{"formula": "Ba6SrZr(BO3)6", "sg": "R-3", "case": "B vacancy, in the growth that favours it most", "xc": "r2SCAN with HSE06 band edges", "remark": "further charges may be stable", "formation energy with Fermi level at valence band top (charge +2) [eV]": 0.85, "formation energy with Fermi level at valence band top (charge +1) [eV]": 1.48, "formation energy with Fermi level at valence band top (charge 0) [eV]": 2.93, "formation energy with Fermi level at valence band top (charge -1) [eV]": 5.25, "formation energy with Fermi level at valence band top (charge -2) [eV]": 8.24, "formation energy with Fermi level at valence band top (charge -3) [eV]": 11.04}
{"formula": "orthorhombic Y2CaS4", "sg": "Pnma", "case": "Cl replacing S, 4c site (0.03, 0.25, 0.88), most favorable growth conditions for this defect", "xc": "r2SCAN with HSE06 band edges", "remark": "further charges may be stable", "formation energy with Fermi level at valence band top (charge +1) [eV]": -1.99, "formation energy with Fermi level at valence band top (charge 0) [eV]": 0.44}
{"formula": "monoclinic ZnMg3O4", "sg": "Cm", "case": "Al replacing Zn, defect formation energy minimized over growth conditions", "xc": "r2SCAN with HSE06 band edges", "formation energy with Fermi level at valence band top (charge +1) [eV]": -2.88, "formation energy with Fermi level at valence band top (charge 0) [eV]": 1.33}
{"formula": "tetragonal AlZn2CuS4", "sg": "I-42m", "case": "missing S atom, defect formation energy minimized over growth conditions", "xc": "r2SCAN with HSE06 band edges", "formation energy with Fermi level at valence band top (charge +2) [eV]": 0.72, "formation energy with Fermi level at valence band top (charge +1) [eV]": 1.92, "formation energy with Fermi level at valence band top (charge 0) [eV]": 2.53, "formation energy with Fermi level at valence band top (charge -1) [eV]": 4.89, "formation energy with Fermi level at valence band top (charge -2) [eV]": 7.82}
{"formula": "HgCd3Te4", "sg": "P-4m2", "case": "Cd vacancy, site 2f at 0.5 0.5 0.25, in the growth that favours it most", "xc": "r2SCAN+rVV10 with HSE06 band edges", "formation energy with Fermi level at valence band top (charge +4) [eV]": 1.81, "formation energy with Fermi level at valence band top (charge +3) [eV]": 1.32, "formation energy with Fermi level at valence band top (charge +2) [eV]": 1.15, "formation energy with Fermi level at valence band top (charge +1) [eV]": 1.69, "formation energy with Fermi level at valence band top (charge 0) [eV]": 1.48, "formation energy with Fermi level at valence band top (charge -1) [eV]": 1.80}
{"formula": "rhombohedral AlCdAsSe", "sg": "R3m", "case": "missing As atom, defect formation energy minimized over growth conditions", "xc": "r2SCAN+rVV10 with HSE06 band edges", "remark": "further charges may be stable", "formation energy with Fermi level at valence band top (charge -3) [eV]": 8.71}
{"formula": "tetragonal copper magnesium tin selenide (Cu2MgSnSe4)", "sg": "I-4", "case": "Cu-on-Mg antisite, defect formation energy minimized over growth conditions", "xc": "r2SCAN with HSE06 band edges", "remark": "further charges may be stable", "formation energy with Fermi level at valence band top (charge -1) [eV]": 0.72}
{"formula": "Pb(OH)I", "sg": "Pnma", "case": "F on O's site, in equilibrium with the phases into which the crystal would decompose", "xc": "r2SCAN with HSE06 band edges", "formation energy with Fermi level at valence band top (charge +3) [eV]": 0.29, "formation energy with Fermi level at valence band top (charge +1) [eV]": -0.18, "formation energy with Fermi level at valence band top (charge -1) [eV]": 4.50}